DFT results

yttrium scandium palladium oxide (Y₂ScPdO) [P4/mmm, no. 123] was studied in r²SCAN, where its imaginary dielectric function ε2 (interband only) at 0.5 eV equals 28, its imaginary dielectric function ε2 (interband only) at 0.75 eV equals 27, its imaginary dielectric function ε2 (interband only) at 1 eV equals 21, its imaginary dielectric function ε2 (interband only) at 1.25 eV equals 16, its imaginary dielectric function ε2 (interband only) at 1.5 eV equals 13 and its imaginary dielectric function ε2 (interband only) at 2 eV equals 16. Within r²SCAN, ZrCoNiIn intermetallic [F4̄3m, no. 216] is found to have an imaginary dielectric function ε2 (interband only) at 3 eV of 15 and an imaginary dielectric function ε2 (interband only) at 5 eV of 11.